- alpha-quartz GeO2 [P3121], P on Ge's site next to Y on Ge's site: PBE0 (remark: Y_Ge can rearrange into a lower defect) binding energy of the complex (energy cost of separating the pair) for (P$_\text{Ge}$-Y$_\text{Ge}$)$^{+}$ from P$_\text{Ge}^{+}$ + Y$_\text{Ge}^{0}$ 0.87 eV, binding energy of the complex (energy cost of separating the pair) for (P$_\text{Ge}$-Y$_\text{Ge}$)$^{0}$ from P$_\text{Ge}^{+}$ + Y$_\text{Ge}^{-}$ 1.35 eV
- rhombohedral perovskite lanthanum aluminium oxide, calcium-for-lanthanum substitution neighboring a calcium-for-lanthanum substitution: HSE (remark: the host may rearrange around Ca_La–Ca_La(0)) binding energy of the complex (energy cost of separating the pair) for neutral pair from neutral constituents 0.57 eV
- carbon [Fd-3m], substitutional arsenic neighboring substitutional phosphorus: HSE binding energy of the complex (energy cost of separating the pair) for Fermi level in the middle of the gap -2.92 eV
- α-quartz silicon(IV) oxide, aluminum-for-silicon substitution neighboring a carbon-for-oxygen substitution: r²SCAN (remark: Al_Si–C_O(0) is lower with its parts further apart) binding energy of the complex (energy cost of separating the pair) for (Al$_\text{Si}$-C$_\text{O}$)$^{0}$ from Al$_\text{Si}^{-}$ + C$_\text{O}^{+}$ 1.52 eV